Calculated properties

amorphous Hf56Al30Si14 oxynitride with 29% N; r2SCAN+rVV10 (remark: a learned potential made the glass); volumetric mass density: 7.146 g/cm3; Young's modulus of elasticity: 147 GPa; average coordination number of the cations: 5.22; mean bond distance: 2.002 Å; formation energy per atom: -2.86 eV/atom
a-Co–Fe–B (49 at.% Co, 30 at.% Fe and 21 at.% B); r2SCAN (remark: a learned potential made the glass); volumetric mass density: 7.911 g/cm3; mean number of nearest neighbours: 12.1; mean bond distance: 2.428 Å; formation energy per atom: 0.0140 eV/atom
amorphous Y31Hf29Al26Si14 oxide; r2SCAN+rVV10 (remark: a learned potential made the glass); volumetric mass density: 5.769 g/cm3; Young's modulus of elasticity: 126 GPa; average coordination number of the cations: 5.63; mean bond distance: 2.077 Å; formation energy per atom: -3.55 eV/atom
amorphous Si13Ge5Se82; r2SCAN+rVV10 (remark: a learned potential made the glass); volumetric mass density: 3.891 g/cm3; Young's modulus of elasticity: 12.1 GPa; mean number of nearest neighbours: 2.36; mean bond distance: 2.335 Å; formation energy per atom: -0.155 eV/atom
glassy TiTaScOx (Ti:Ta:Sc = 39:35:26); r2SCAN+rVV10 (remark: a learned potential made the glass); volumetric mass density: 5.665 g/cm3; Young's modulus of elasticity: 118 GPa; average coordination number of the cations: 5.91; mean bond distance: 2.011 Å; formation energy per atom: -3.31 eV/atom
glassy SbTe (atomic ratio Sb:Te = 60:40); r2SCAN+rVV10 (remark: a learned potential made the glass); volumetric mass density: 6.004 g/cm3; Young's modulus of elasticity: 24.0 GPa; mean number of nearest neighbours: 2.79; mean bond distance: 2.904 Å; formation energy per atom: 0.0497 eV/atom
glassy SiZrYOx (Si:Zr:Y = 78:12:10); r2SCAN+rVV10 (remark: a learned potential made the glass); volumetric mass density: 2.879 g/cm3; Young's modulus of elasticity: 67.9 GPa; average coordination number of the cations: 4.35; mean bond distance: 1.776 Å; formation energy per atom: -3.11 eV/atom
glassy AlZrTaOx (Al:Zr:Ta = 52:41:7); r2SCAN+rVV10 (remark: a learned potential made the glass); volumetric mass density: 4.745 g/cm3; Young's modulus of elasticity: 144 GPa; average coordination number of the cations: 5.49; mean bond distance: 1.982 Å; formation energy per atom: -3.39 eV/atom
glassy Ge–Sb–Se (31 at.% Ge, 14 at.% Sb and 55 at.% Se); a learned potential; volumetric mass density: 4.751 g/cm3; atomic number density: 34.47 atoms/nm³; mean number of nearest neighbours per atom: 2.86
glassy Ge–S (35 at.% Ge and 65 at.% S); r2SCAN+rVV10 (remark: a learned potential made the glass); volumetric mass density: 2.768 g/cm3; Young's modulus of elasticity: 18.6 GPa; mean number of nearest neighbours: 2.67; mean bond distance: 2.239 Å; formation energy per atom: -0.278 eV/atom
glassy silicon zirconium oxide (Si0.76Zr0.24O2); r2SCAN+rVV10 (remark: a learned potential made the glass); volumetric mass density: 2.845 g/cm3; Young's modulus of elasticity: 65.2 GPa; average coordination number of the cations: 4.34; mean bond distance: 1.750 Å; formation energy per atom: -3.09 eV/atom
glassy hafnium titanium silicon oxide (Ti/(Hf+Ti+Si) = 0.27, Si/(Hf+Ti+Si) = 0.22); r2SCAN+rVV10 (remark: a learned potential made the glass); volumetric mass density: 6.427 g/cm3; Young's modulus of elasticity: 121 GPa; average coordination number of the cations: 5.62; mean bond distance: 1.986 Å; formation energy per atom: -3.42 eV/atom
amorphous Ta52Ba19La17Ge12 oxide; r2SCAN+rVV10 (remark: a learned potential made the glass); volumetric mass density: 6.881 g/cm3; Young's modulus of elasticity: 73.5 GPa; average coordination number of the cations: 6.33; mean bond distance: 2.277 Å; formation energy per atom: -3.12 eV/atom
a-Ni–Hf (79 at.% Ni and 21 at.% Hf); r2SCAN (remark: a learned potential made the glass); volumetric mass density: 11.11 g/cm3; mean number of nearest neighbours: 12.2; mean bond distance: 2.596 Å; formation energy per atom: -0.262 eV/atom
amorphous Hf53Ta25Al22 oxide; r2SCAN+rVV10 (remark: a learned potential made the glass); volumetric mass density: 7.921 g/cm3; Young's modulus of elasticity: 128 GPa; average coordination number of the cations: 5.79; mean bond distance: 2.018 Å; formation energy per atom: -3.42 eV/atom
glassy LaZrAlOx (La:Zr:Al = 44:35:21); r2SCAN+rVV10 (remark: a learned potential made the glass); volumetric mass density: 5.470 g/cm3; Young's modulus of elasticity: 107 GPa; average coordination number of the cations: 6.19; mean bond distance: 2.259 Å; formation energy per atom: -3.64 eV/atom
a-W–Co (58 at.% W and 42 at.% Co); r2SCAN (remark: a learned potential made the glass); volumetric mass density: 15.77 g/cm3; mean number of nearest neighbours: 12.6; mean bond distance: 2.716 Å; formation energy per atom: 0.317 eV/atom
a-Fe–Y–Co (67 at.% Fe, 21 at.% Y and 12 at.% Co); r2SCAN (remark: a learned potential made the glass); volumetric mass density: 6.566 g/cm3; mean number of nearest neighbours: 12.1; mean bond distance: 2.778 Å; formation energy per atom: 0.0865 eV/atom
glassy AlHfTaOx (Al:Hf:Ta = 54:32:14); r2SCAN+rVV10 (remark: a learned potential made the glass); volumetric mass density: 6.312 g/cm3; Young's modulus of elasticity: 143 GPa; average coordination number of the cations: 5.34; mean bond distance: 1.950 Å; formation energy per atom: -3.34 eV/atom
glassy Al-Si-O-N (cation ratio Al:Si = 80:20, N/(N+O) = 0.34); r2SCAN+rVV10 (remark: a learned potential made the glass); volumetric mass density: 3.096 g/cm3; Young's modulus of elasticity: 189 GPa; average coordination number of the cations: 4.32; mean bond distance: 1.814 Å; formation energy per atom: -2.48 eV/atom
glassy Si–As–Sb–Te–Se (13 at.% Si, 27 at.% As, 18 at.% Sb, 34.4 at.% Te and 7.6 at.% Se); a learned potential; volumetric mass density: 4.999 g/cm3; atomic number density: 31.45 atoms/nm³; mean number of nearest neighbours per atom: 2.857
glassy germanium titanium tellurium oxide (Ge/(Ge+Ti+Te) = 0.28, Ti/(Ge+Ti+Te) = 0.22); r2SCAN+rVV10 (remark: a learned potential made the glass); volumetric mass density: 4.837 g/cm3; Young's modulus of elasticity: 57.7 GPa; average coordination number of the cations: 4.36; mean bond distance: 1.893 Å; formation energy per atom: -1.74 eV/atom
glassy tin zinc indium oxide (Sn0.4Zn0.36In0.24O1.52); r2SCAN+rVV10 (remark: a learned potential made the glass); volumetric mass density: 6.449 g/cm3; Young's modulus of elasticity: 113 GPa; average coordination number of the cations: 5.35; mean bond distance: 2.075 Å; formation energy per atom: -1.71 eV/atom
glassy TaHfAlOx (Ta:Hf:Al = 43:32:25); r2SCAN+rVV10 (remark: a learned potential made the glass); volumetric mass density: 7.364 g/cm3; Young's modulus of elasticity: 112 GPa; average coordination number of the cations: 5.64; mean bond distance: 1.982 Å; formation energy per atom: -3.27 eV/atom
a-Co–Sc–B (73 at.% Co, 5 at.% Sc and 22 at.% B); r2SCAN (remark: a learned potential made the glass); volumetric mass density: 7.801 g/cm3; mean number of nearest neighbours: 12.0; mean bond distance: 2.424 Å; formation energy per atom: -0.0223 eV/atom
amorphous Si65B20P15 oxide; r2SCAN+rVV10 (remark: a learned potential made the glass); volumetric mass density: 2.192 g/cm3; Young's modulus of elasticity: 52.5 GPa; average coordination number of the cations: 3.82; mean bond distance: 1.568 Å; formation energy per atom: -2.77 eV/atom
glassy LaBaOx (La:Ba = 66:34); r2SCAN+rVV10 (remark: a learned potential made the glass); volumetric mass density: 5.756 g/cm3; Young's modulus of elasticity: 54.4 GPa; average coordination number of the cations: 5.82; mean bond distance: 2.520 Å; formation energy per atom: -3.37 eV/atom
glassy aluminum scandium oxide (Sc/(Al+Sc) = 0.29); r2SCAN+rVV10 (remark: a learned potential made the glass); volumetric mass density: 3.349 g/cm3; Young's modulus of elasticity: 154 GPa; average coordination number of the cations: 4.98; mean bond distance: 1.915 Å; formation energy per atom: -3.39 eV/atom
glassy HfYZrOx (Hf:Y:Zr = 78:15:7); r2SCAN+rVV10 (remark: a learned potential made the glass); volumetric mass density: 8.336 g/cm3; Young's modulus of elasticity: 134 GPa; average coordination number of the cations: 6.29; mean bond distance: 2.127 Å; formation energy per atom: -3.74 eV/atom
glassy hafnium tellurium oxide (Hf0.88Te0.12O2); r2SCAN+rVV10 (remark: a learned potential made the glass); volumetric mass density: 8.736 g/cm3; Young's modulus of elasticity: 124 GPa; average coordination number of the cations: 6.11; mean bond distance: 2.093 Å; formation energy per atom: -3.40 eV/atom
glassy NbTeOx (Nb:Te = 17:83); r2SCAN+rVV10 (remark: a learned potential made the glass); volumetric mass density: 5.416 g/cm3; Young's modulus of elasticity: 53.2 GPa; average coordination number of the cations: 4.39; mean bond distance: 1.974 Å; formation energy per atom: -1.44 eV/atom
glassy SiGeLaOx (Si:Ge:La = 67:28:5); r2SCAN+rVV10 (remark: a learned potential made the glass); volumetric mass density: 2.898 g/cm3; Young's modulus of elasticity: 62.5 GPa; average coordination number of the cations: 4.11; mean bond distance: 1.712 Å; formation energy per atom: -2.65 eV/atom